Calculated properties

Ga₄Y₂Sr₆O₁₅ [No. 13] | r2SCAN | density 5.05 g cm⁻³ | formation energy ΔE_cp relative to the most competing phases -7 meV/atom | E_coh per atom 5.60 eV/atom
CaNaCl₃ [No. 148] | r2SCAN | density 2.12 g cm⁻³ | formation energy ΔE_cp relative to the most competing phases 3 meV/atom | E_coh per atom 3.89 eV/atom
silver orthoarsenate (Ag₃AsO₄) [No. 164] | r2SCAN | density 6.53 g cm⁻³ | formation energy ΔE_cp relative to the most competing phases 21 meV/atom | E_coh per atom 3.59 eV/atom; vs experiment: Ag3AsO4 (P-43n): density = 6.657 g/cm³ (298 K)
Rh₃TbB₂ [No. 191], spin-paired calculation | r2SCAN | density 10.35 g cm⁻³ | electronic density of states at the Fermi level N(E_F) 0.358 per eV per atom